{"formula": "Li₂SrS₂", "sg": "P3̄m1, trigonal", "xc": "mBEEF", "mean electron mass [electron masses]": 0.68}
{"formula": "MgSbO₂F", "sg": "P2₁/m, monoclinic", "xc": "MS-PBEl", "mean electron mass [electron masses]": 1.15}
{"formula": "Al₂CTe", "sg": "I4̄2d, tetragonal", "xc": "HSE06 hybrid DFT", "mean electron mass [electron masses]": 0.28}
{"formula": "ZnAl₂SnO₆", "sg": "R3, rhombohedral", "xc": "HLE17", "mean electron mass [electron masses]": 0.38}
{"formula": "NaCd₂GaSe₄", "sg": "I4̄2m, tetragonal", "xc": "r2SCAN meta-GGA", "mean electron mass [electron masses]": 0.15}
{"formula": "TiSn₂S₃Se₃", "sg": "P3m1, trigonal", "xc": "optB88-vdW", "remark": "doubtful: the gap is so narrow that the bands may be inverted", "mean electron mass [electron masses]": 0.54}
{"formula": "LuScS2O6ClF", "sg": "Pm", "xc": "DFT (PBEsol)", "remark": "doubtful", "mean electron mass [electron masses]": 1.82}
{"formula": "RbIBr2", "sg": "R-3m", "xc": "r2SCAN meta-GGA", "mean electron mass [electron masses]": 0.90}
{"formula": "NaKH₂", "sg": "R3m, rhombohedral", "xc": "vdW-DF", "mean electron mass [electron masses]": 0.50}
{"formula": "ZrTiSnS₆", "sg": "P3m1, trigonal", "xc": "DFT-LDA", "mean electron mass [electron masses]": 0.75}
{"formula": "Na₅LiO₆", "sg": "Cm, monoclinic", "xc": "r2SCAN meta-GGA", "mean electron mass [electron masses]": 1.05}
{"formula": "Ba₅SSe₄", "sg": "Immm, orthorhombic", "xc": "HSE06 hybrid DFT", "remark": "doubtful", "mean electron mass [electron masses]": 0.42}
{"formula": "half-Heusler TiCoSb", "sg": "F-43m", "xc": "AM05", "mean electron mass [electron masses]": 2.12}
{"formula": "Zn₄S₂SeTe", "sg": "Amm2, orthorhombic", "xc": "r2SCAN+rVV10", "mean electron mass [electron masses]": 0.16}
{"formula": "K₅H₄F", "sg": "Immm, orthorhombic", "xc": "r2SCAN meta-GGA", "mean electron mass [electron masses]": 0.66}
{"formula": "CAsO₃", "sg": "R3̄m, rhombohedral", "xc": "rVV10", "mean electron mass [electron masses]": 0.32}